- the gas-phase dissociative ionization e⁻ + VOBr2 → VOBr + Br⁺ + 2 e⁻: B2GP-PLYP-D3(BJ)//ωB97X-D3(BJ) (remark: not checked against measurements) thermochemical threshold energy at 0 K 15.33 eV
- dissociation of adsorbed HCOOH into adsorbed COOH and H on CO-precovered Rh(111) (9.9 CO per nm²), A = 1.01 nm²: r2SCAN+rVV10//rev-vdW-DF2 (remark: the same calculation in rev-vdW-DF2 missed its lab check on clean surfaces' barriers; the slab's lower magnetic state isn't used) activation barrier from the adsorbed reactant 1.20 eV, reverse activation barrier from the separately adsorbed products 0.93 eV, energy of the transition state relative to the gas-phase reactant 0.02 eV
- gas-phase silylation SiHCl3 + SiHCl3 → SiHCl2SiCl3 + HCl: transition-state theory with Eckart tunneling on CCSD(T)//ωB97X-D3(BJ) (remark: not checked against measurements) log10 of the rate constant in cm³ molecule⁻¹ s⁻¹ (100 °C, high-pressure limit) -54.7, log10 of the rate constant in cm³ molecule⁻¹ s⁻¹ (200 °C, high-pressure limit) -46.2, log10 of the rate constant in cm³ molecule⁻¹ s⁻¹ (300 °C, high-pressure limit) -40.6, log10 of the rate constant in cm³ molecule⁻¹ s⁻¹ (400 °C, high-pressure limit) -36.7
- a-InGaZnO4, O atom (neighbours Zn at 1.96 Å (which has 4 O), Ga at 2.03 Å (5 O), In at 2.13 Å (5 O), In at 2.29 Å (6 O); 2.71 Å from the defect) at an O vacancy (charge +2; the missing O was bonded to 1 In, 1 Ga and 2 Zn; nearest metals Zn at 2.2 Å, Zn at 2.4 Å, In at 2.4 Å, Ga at 3.0 Å and In at 3.6 Å): r2SCAN (remark: such values missed their lab check; a learned potential made the glass; includes a lasting rearrangement of the glass; the sign means little, as η is near 1) quadrupole coupling C_Q of ¹⁷O 1.97 MHz, field-gradient asymmetry η 0.90
- reaction AlH(acac)* → Al(acac)* + H* on Al/Co-terminated CoAl(110), acac: acetylacetonate: harmonic transition-state theory on RPBE//rev-vdW-DF2 log10 of the backward rate constant in s⁻¹ (300 °C, per site at unit coverages) 12.1
- the reaction MoOCl2* → MoCl2* + O* on Mo(110): harmonic transition-state theory on RPBE//rev-vdW-DF2 (remark: the saddle has no imaginary mode on a rigid slab) log10 of the forward rate constant in s⁻¹ (200 °C) 11.9, log10 of the forward rate constant in s⁻¹ (300 °C) 11.9, log10 of the forward rate constant in s⁻¹ (400 °C) 12.0, log10 of the backward rate constant in s⁻¹ (300 °C, per site at unit coverages) 4.8
- α-cristobalite SiO2(101) surface with a single-silanol density of 4.9 nm⁻², reaction O-H* + Ru(EtCp)2 → O-Ru(EtCp)* + EtCpH (Ru(EtCp)2 = bis(ethylcyclopentadienyl)ruthenium) at a full inhibitor layer of (dimethylamino)trimethylsilane (bound by SiMe3(NMe2) + H* → SiC3H9* + C2H7N; 2.5 per nm²), supercell area of 1.63 nm²: HSE06-D3(BJ)//r2SCAN+rVV10 (remark: not checked against measurements; a higher saddle may lie on the way) transition-state energy (relative to the separated reactants) 3.34 eV, activation barrier (from the adsorbed state) 4.03 eV
- β-Si3N4(0001) with 6.0 NH2/nm² and 6.0 NH/nm², band of the Si-N stretch of NH2 bonded to Hf and Si (mixed with the motion of the slab's own bonds; one mode per cell) at the reacting site after the step N-H* + Hf(NEtMe)4 → N-Hf(NEtMe)3* + HNEtMe, simulation cell of 1.5 nm²: PBEsol (remark: not checked against measurements; the product may have lower forms) infrared intensity (per cell, field normal to the surface) 75 km/mol